Computed values

[DFT-r2SCAN] AgSc(SeO₄)₂ (R-3, rhombohedral): energy above hull = 43 meV/atom, cohesive energy = 4.18 eV/atom, density = 4.57 g/cm³
[DFT-r2SCAN] Cu2Au2Ge (C2/m): colour CIELAB (L*) = 83, colour CIELAB (a*) = 0.00, colour CIELAB (b*) = 5, colour CIELAB (C*) = 5
[DFT-r2SCAN] Sc3Cu2 (P4/mbm): energy of formation = -0.16 eV per atom
[DFT-r2SCAN] PdAu₂Ga₄ (C2/m, monoclinic): shear modulus = 30.8 GPa, Young's modulus = 82.7 GPa, Poisson ratio = 0.34, density = 10.4 g/cm³, hydrostatic bulk modulus = 77.1 GPa, universal anisotropy index = 2.3